First-principles data

Formula	Case	Functional	Remark	Out-of-plane electric field in the film (negative if it opposes the polarization) [MV/cm]
short-circuited W(110)/Hf0.5Zr0.5O2(001)/W(110) capacitor with a polar Pca2_1 film	8 cation planes thick, ordered alloy, bcc W strained to fit the film, abrupt single-domain model, polarization counted from cubic fluorite, with 1/2 O added and 1/2 H added for each outermost cation at its top interface, polarized toward the top interface	TASK on r2SCAN+rVV10 geometries	not checked against measurements	0.5